Computed values

* gaseous IrCl(CO)3, N<sub>2</sub> bath gas at 100 Pa, reactant at 10 Pa: unimolecular rate theory on r²SCAN-D4//PBE0-D3(BJ) (remark: the same calculation in ωB97M-V missed its lab check on main-group rates) common logarithm of the upper bound to the total one-step unimolecular thermal decomposition rate in s⁻¹ at 100 °C -3.7, common logarithm of the upper bound to the total one-step unimolecular thermal decomposition rate in s⁻¹ at 200 °C 0.0, common logarithm of the upper bound to the total one-step unimolecular thermal decomposition rate in s⁻¹ at 300 °C 2.2, common logarithm of the upper bound to the total one-step unimolecular thermal decomposition rate in s⁻¹ at 400 °C 3.6, temperature at which the upper bound on the total single-step unimolecular decomposition rate constant reaches 0.01 s⁻¹ 140 °C
* gaseous MoCp2Cl2, N<sub>2</sub> bath gas at 100 Pa, reactant at 10 Pa: unimolecular rate theory on CCSD(T)//PBE0-D3(BJ) (remark: the same calculation in ωB97M-V missed its lab check on main-group rates; the fastest channel needs a change of spin, so may be far slower) common logarithm of the upper bound to the total one-step unimolecular thermal decomposition rate in s⁻¹ at 100 °C -17.7, common logarithm of the upper bound to the total one-step unimolecular thermal decomposition rate in s⁻¹ at 200 °C -9.3, common logarithm of the upper bound to the total one-step unimolecular thermal decomposition rate in s⁻¹ at 300 °C -3.8, common logarithm of the upper bound to the total one-step unimolecular thermal decomposition rate in s⁻¹ at 400 °C 0.0, temperature at which the upper bound on the total single-step unimolecular decomposition rate constant reaches 0.01 s⁻¹ 345 °C
* gaseous CH3CH2CH2CH2CH3, N<sub>2</sub> bath gas at 100 Pa, reactant at 10 Pa: unimolecular rate theory on ωB97M(2)//PBE0-D3(BJ) (remark: the same calculation in ωB97M-V missed its lab check on main-group rates; faster routes may be missing) common logarithm of the upper bound to the total one-step unimolecular thermal decomposition rate in s⁻¹ at 100 °C -31.4, common logarithm of the upper bound to the total one-step unimolecular thermal decomposition rate in s⁻¹ at 200 °C -20.3, common logarithm of the upper bound to the total one-step unimolecular thermal decomposition rate in s⁻¹ at 300 °C -13.0, common logarithm of the upper bound to the total one-step unimolecular thermal decomposition rate in s⁻¹ at 400 °C -8.0, temperature at which the upper bound on the total single-step unimolecular decomposition rate constant reaches 0.01 s⁻¹ 575 °C
* gaseous Al(hfac)(CH3)2, 10 Pa in 100 Pa of N2, hfac: hexafluoroacetylacetonate: unimolecular rate theory on CCSD(T)//PBE0-D3(BJ) (remark: the same calculation in ωB97M-V missed its lab check on main-group rates; faster routes may be missing) common logarithm of the upper bound to the total one-step unimolecular thermal decomposition rate in s⁻¹ at 100 °C -16.7, common logarithm of the upper bound to the total one-step unimolecular thermal decomposition rate in s⁻¹ at 200 °C -9.3, common logarithm of the upper bound to the total one-step unimolecular thermal decomposition rate in s⁻¹ at 300 °C -4.5, common logarithm of the upper bound to the total one-step unimolecular thermal decomposition rate in s⁻¹ at 400 °C -1.2, temperature at which the upper bound on the total single-step unimolecular decomposition rate constant reaches 0.01 s⁻¹ 370 °C
* gaseous SiBrCl3, N<sub>2</sub> bath gas at 100 Pa, reactant at 10 Pa: unimolecular rate theory on ωB97M(2)//PBE0-D3(BJ) (remark: the same calculation in ωB97M-V missed its lab check on main-group rates) common logarithm of the upper bound to the total one-step unimolecular thermal decomposition rate in s⁻¹ at 100 °C -37.1, common logarithm of the upper bound to the total one-step unimolecular thermal decomposition rate in s⁻¹ at 200 °C -25.9, common logarithm of the upper bound to the total one-step unimolecular thermal decomposition rate in s⁻¹ at 300 °C -18.8, common logarithm of the upper bound to the total one-step unimolecular thermal decomposition rate in s⁻¹ at 400 °C -14.0
* gaseous W((CH3)3CN)2(N(CH3)2)2, N<sub>2</sub> bath gas at 100 Pa, reactant at 10 Pa: unimolecular rate theory on PBE0-D3(BJ) (remark: the same calculation in ωB97M-V missed its lab check on main-group rates) common logarithm of the upper bound to the total one-step unimolecular thermal decomposition rate in s⁻¹ at 100 °C -17.6, common logarithm of the upper bound to the total one-step unimolecular thermal decomposition rate in s⁻¹ at 200 °C -10.3, common logarithm of the upper bound to the total one-step unimolecular thermal decomposition rate in s⁻¹ at 300 °C -5.1, common logarithm of the upper bound to the total one-step unimolecular thermal decomposition rate in s⁻¹ at 400 °C -1.4, temperature at which the upper bound on the total single-step unimolecular decomposition rate constant reaches 0.01 s⁻¹ 380 °C
* gaseous cyclo[C(CH2CH3)CH2CH2CH2CH], N<sub>2</sub> bath gas at 100 Pa, reactant at 10 Pa: unimolecular rate theory on PBE0-D3(BJ) (remark: the same calculation in ωB97M-V missed its lab check on main-group rates; faster routes may be missing) common logarithm of the upper bound to the total one-step unimolecular thermal decomposition rate in s⁻¹ at 100 °C -20.3, common logarithm of the upper bound to the total one-step unimolecular thermal decomposition rate in s⁻¹ at 200 °C -13.2, common logarithm of the upper bound to the total one-step unimolecular thermal decomposition rate in s⁻¹ at 300 °C -8.4, common logarithm of the upper bound to the total one-step unimolecular thermal decomposition rate in s⁻¹ at 400 °C -4.5, temperature at which the upper bound on the total single-step unimolecular decomposition rate constant reaches 0.01 s⁻¹ 480 °C
* gaseous SiF3CH3, N<sub>2</sub> bath gas at 100 Pa, reactant at 10 Pa: unimolecular rate theory on ωB97M-V//PBE0-D3(BJ) (remark: this method missed its lab check on main-group rates) common logarithm of the upper bound to the total one-step unimolecular thermal decomposition rate in s⁻¹ at 100 °C -42.3, common logarithm of the upper bound to the total one-step unimolecular thermal decomposition rate in s⁻¹ at 200 °C -29.4, common logarithm of the upper bound to the total one-step unimolecular thermal decomposition rate in s⁻¹ at 300 °C -21.1, common logarithm of the upper bound to the total one-step unimolecular thermal decomposition rate in s⁻¹ at 400 °C -15.2